Computed values

one W atom on free-standing monolayer 1H-NbS2 with two S vacancies, one in each face and as close as they can be; rev-vdW-DF2 (remark: the same calculation in r2SCAN+rVV10 missed its lab check); maximum binding energy over all sites, relative to the free atom (positive = bound) 7.20 eV; E_TS (through-sheet penetration, free atom = 0) -5.05 eV; adsorption energy at the most stable site relative to bulk W, negative if more stable than the bulk 1.54 eV; energy of the penetration transition state referenced to bulk W 3.69 eV; energy at the most stable site relative to an adatom on the pristine sheet 0.19 eV; relative energy of the pass-through transition state (zero: adatom on pristine sheet) 2.34 eV
near-interface oxygen vacancy in a-SiO2/a-InGaZnO4, structural model 2, a-InGaZnO4 side of interface 1, d = 1.2 Å; hybrid DFT (HSE06) (remark: one site in one model; shallow levels aren't counted; the defect moves or rebonds away from this site; a nearby site is lower; a lower structure may be missing); stable charge state across the a-InGaZnO4 band gap 2 e
B adatom on a freestanding 2H-WS2 monolayer; hybrid DFT (HSE06) (remark: the same atoms are lower as another defect; not checked against measurements); neutral formation energy referenced to α-B 4.26 eV
pristine W(110), reaction HfCl4 → HfCl3* + Cl* at a full inhibitor layer of butanethiol (bound by BuSH → C4H9* + S* + ½ H2; 2.7 per nm²), surface cell area 1.48 nm², p = 10 Pa; transition-state theory on optB88-vdW//r2SCAN+rVV10 (remark: not checked against measurements; from a constrained structure, not a true saddle; the inhibitors move aside, over an unknown barrier; the top may be a constrained point on the way into the layer; with estimated vibrations); Arrhenius activation energy for reaction from the adsorbed state (250 °C) 0.14 eV; log k (base 10, k in s⁻¹) for the surface reaction from the adsorbed state at 250 °C 10.4; log k_b (base 10, backward reaction, s⁻¹) at 250 °C 10.2; log10 of the forward rate per site in s⁻¹ at 250 °C, ignoring the reverse reaction 3.7
free-standing monolayer 1H-MoS2 with one Re_Mo substitutional defect and one adsorbed Ir atom; RPBE on r2SCAN+rVV10 geometries (remark: the same calculation in r2SCAN+rVV10 missed its lab check); maximum binding energy over all sites, relative to the free atom (positive = bound) 3.65 eV; E_TS (through-sheet penetration, free atom = 0) 0.05 eV; energy at the most stable site relative to an adatom on the pristine sheet -1.20 eV; relative energy of the pass-through transition state (zero: adatom on pristine sheet) 2.49 eV
clean AlN(000-1)-(2×2) surface with Al adatoms, neutral In atom on Al's site, surface cell area 1.00 nm²; HSE06-D3(BJ)//r2SCAN+rVV10 (remark: r2SCAN+rVV10 missed its lab check); segregation energy from the sixth atomic layer to an adatom's place (negative if favourable) -1.26 eV; energy change on moving the atom from the sixth layer to the second layer -1.31 eV; energy of the atom in the fourth layer relative to the sixth layer -0.04 eV
a regular Ga-O bond near the interface of amorphous Al2O3 on amorphous InGaZnO4, 2.3 Å into the amorphous InGaZnO4 from interface 1, total charge 0, reaction: among the atoms of Ga-O + H2, a step that breaks Ga-O, In-O, In-O, In-O, Zn-O, Zn-O, Zn-O, O-Al and H-H and forms In-O, In-O, Zn-O, Zn-H, Zn-O, O-H and O-Al; HISS (remark: one path at one site in one model; may include a change elsewhere in the stack; not checked against measurements); reaction energy, ΔE 0.39 eV
Si2N2O in Cmc21, N on O's site next to a vacancy of O, charge 0, spin 1/2, about Cs symmetry, nucleus: Si with 1 O at 1.62 Å and 3 N at 1.72 to 1.73 Å, 3.85 Å from the atom with the most spin, mean of 2 alike; r2SCAN on HSE06 geometries (remark: the isotropic part lacks core polarization); ²⁹Si isotropic hyperfine coupling constant 1.75 MHz; axial spin-dipolar term b of the ²⁹Si A-tensor (A∥ = a_iso + 2b) -0.32 MHz
freestanding (001)-oriented Hf0.5Zr0.5O2 thin film 8 cation layers thick, cut from the ferroelectric orthorhombic Pca2_1 phase, c is the polar axis, cation planes alternate between Hf and Zr, top and bottom surfaces each gain 2 H2O per cell (26 Å²), face names follow the as-cut polarization; one-shot HSE06 on r2SCAN+rVV10 orbitals and geometries (remark: not checked against measurements; the film left that phase as it relaxed, and what it became depends on the search); surface excess energy per unit area relative to the parent crystal and gaseous H2O at 0 K, averaged over both sides -0.190 J m-2; E_form from bulk monoclinic P21/c and free molecular H2O at 0 K 27.6 meV per cation
bare Cu2O(111), ordered monolayer of the carboxylic acid C12H24O3 (R-COOH → RCOO* + H*, R = 11-hydroxyundecyl, H* on a surface anion); r2SCAN+rVV10 on rev-vdW-DF2 geometries (remark: not checked against measurements; a non-stoichiometric surface may be more stable; a small difference, which magnifies errors; at one density or more, not every molecule is bonded to the surface; at one density or more, protons moved, so the layer isn't quite the equation's product; at one density or more, includes a rearrangement of the surface); energy change per molecule added on taking the packing density from 3.23 to 4.84 per nm² (negative if energy is released) -2.1 eV
gas-phase reaction Ti(OEt)4 + H2 → TiH(OEt)3 + EtOH; transition-state theory on CCSD(T)//PBE0-D3(BJ) (remark: not checked against measurements; the saddle lies below the separated products); log10 of the rate per molecule in s⁻¹ at a co-reactant partial pressure of 100 Pa and 200 °C -12.4; log10 of the rate per molecule in s⁻¹ at a co-reactant partial pressure of 100 Pa and 300 °C -9.6; log10 of the rate per molecule in s⁻¹ at a co-reactant partial pressure of 100 Pa and 400 °C -7.7
O_N in the TiN(001)–m-ZrO2(010)–TiN(001) capacitor stack, N = 9.2×10¹³ cm⁻², inside the electrode at 4.2 Å from interface 1, first shell of 6 Ti; DFT (r2SCAN) (remark: one site in one model; not checked against measurements); ΔE_f at the gate-electrode Fermi level, O2 and N2 molecules as references -1.81 eV
CHNH2(a) → NH2(a) + CH(a) on the cobalt (0001) surface; RPBE//rev-vdW-DF2 (remark: not checked against measurements); ΔE_rxn (species adsorbed separately) -0.48 eV
solution-phase reaction HF + SiF2(GeH3)2 → SiF3(GeH3) + GeH4 (solvent: water), un-ionized molecules at 1 M in pure water, without explicit solvation; LC-ωPBE-D3(BJ)/SMD//B3LYP-D4 (remark: checked against only a few measurements; the continuum hydrates HF too weakly); free-energy change ΔG from reactants to products at 25 °C -129.9 kJ/mol
ZnO:Si (P63mc, [Si] = 2.6×10²¹ cm⁻³, 6.25% of Zn sites), periodically doped with neutral impurities, r2SCAN cell parameters from before doping, excluding SOC; DFT (r2SCAN) (remark: not checked against measurements); E_v(doped) − E_v(undoped) for the lowest sublevel of the split edge -0.691 eV; spectral weight of the lowest sublevel of the split valence band edge 8 %; doping-induced shift of the second-lowest sublevel of the split valence band edge -0.032 eV; VBM spectral weight (second split component from the bottom) 67 %
single Re adatom on free-standing monolayer h-BN containing a B monovacancy with its 3 edge atoms substituted by O; r2SCAN+rVV10 (remark: this method missed its lab check; the top is a crossing of two electronic states); energy of the penetration transition state referenced to bulk Re 9.43 eV; relative energy of the pass-through transition state (zero: adatom on pristine sheet) 1.69 eV